crystal, space group, system, theory, result, experiment
Mo1 Zn7, Fm-3m, "Zn-site Al (next to 12 Zn), 1 out of 28", DFT (PBEsol), lattice parameter a 7.685 angstrom; mean dopant–neighbour distance over the 12 closest atoms 2.740 angstrom; ΔV/V (per-atom volumes) 0.440 %, -
ZrVF6, I4/mmm, "Ta substituting for Zr, 1 in 4", DFT (PBEsol), lattice parameter a 5.698 angstrom; lattice parameter c 8.038 angstrom; mean dopant–neighbour distance over the 6 closest atoms 1.993 angstrom; ΔV/V (per-atom volumes) -0.759 %, -
Ga3 Se1 Te2, C2/m, -, r2SCAN+D3(BJ), lattice parameter a 17.57 angstrom; b-axis length 3.984 angstrom; lattice parameter c 10.27 angstrom; density 5.210 g cm⁻³; average nearest-neighbour interatomic distance 2.503 angstrom; angle β between the conventional lattice vectors a and c 105.5 degrees, -
C3 Mo1 Si2, P3m1, "C-site P (site 1 of 6), 1 out of 24", DFT (PBE), lattice parameter a 3.116 angstrom; lattice parameter c 16.41 angstrom; mean dopant–neighbour distance over the 4 closest atoms 2.357 angstrom; ΔV/V (per-atom volumes) 1.762 %, -
half-Heusler ScPtSb, F-43m, "Hf substituting for Sc, 1 in 16", DFT (r2SCAN), lattice parameter a 6.355 angstrom; mean dopant–neighbour distance over the 4 closest atoms 2.700 angstrom; ΔV/V (per-atom volumes) 0.119 %, -
CdZnSSe, Pmm2, -, DFT (PBE), lattice parameter a 4.069 angstrom; b-axis length 4.116 angstrom; lattice parameter c 5.872 angstrom, -
S2 W1, P6_3/mmc, "W-site Sb, 1 out of 8", PBE+D3(BJ), lattice parameter a 3.235 angstrom; lattice parameter c 11.99 angstrom; mean dopant–neighbour distance over the 6 closest atoms 2.531 angstrom; ΔV/V (per-atom volumes) 4.022 %, -
In1 N4 Sc3, P4/mmm, "N-site O (site 2 of 3), -2.4% biaxial strain in the (001) plane, 1/16 doping", DFT (PBE), lattice parameter a 4.462 angstrom; lattice parameter c 4.645 angstrom; mean dopant–neighbour distance over the 6 closest atoms 2.310 angstrom; ΔV/V (per-atom volumes) -0.144 %, -
Zr3TiN4, Pm-3m, "W substituting for Ti, 1 in 4", DFT (PBE), lattice parameter a 4.526 angstrom; mean dopant–neighbour distance over the 6 closest atoms 2.307 angstrom; ΔV/V (per-atom volumes) -0.025 %, -
Cu2 Li1 P2, I4/mmm, "P-site S, dopant: S, 10%", DFT (PBE), lattice parameter a 3.933 angstrom; lattice parameter c 9.567 angstrom; mean dopant–neighbour distance over the 5 closest atoms 2.418 angstrom; ΔV/V (per-atom volumes) 1.245 %, -
Ga1 In1 N2, R3m, "In-site Cd, 1 out of 7", DFT (r2SCAN), lattice parameter a 3.348 angstrom; lattice parameter c 16.72 angstrom; mean dopant–neighbour distance over the 4 closest atoms 2.199 angstrom; ΔV/V (per-atom volumes) 0.117 %, -
ZrRu2, P63/mmc, -, DFT (PBEsol), lattice parameter a 5.117 angstrom; lattice parameter c 8.486 angstrom; density 10.12 g cm⁻³; average nearest-neighbour interatomic distance 2.676 angstrom; shortest interatomic distance 2.486 angstrom, "a = 5.141, c = 8.509 Å (MgZn2 type (C14))"
In3Ga2N5, Cm, -, DFT (PBEsol), lattice parameter a 11.27 angstrom; b-axis length 3.372 angstrom; lattice parameter c 8.301 angstrom, -
Y2O3, P6/mmm, -, DFT (PBEsol), lattice parameter a 5.889 angstrom; lattice parameter c 3.024 angstrom, -
MgZn2O3, I-4m2, "Y substituting for Mg, 1 in 5", DFT (PBEsol), lattice parameter a 3.297 angstrom; lattice parameter c 13.57 angstrom; mean dopant–neighbour distance over the 4 closest atoms 2.134 angstrom; ΔV/V (per-atom volumes) 3.745 %, -
Ge2 Si8 W5, C2/m, "W-site Ta (site 3 of 3), dopant: Ta, 10%", DFT (PBE), lattice parameter a 8.618 angstrom; b-axis length 3.261 angstrom; lattice parameter c 15.30 angstrom; mean dopant–neighbour distance over the 10 closest atoms 2.662 angstrom; ΔV/V (per-atom volumes) 0.724 %, -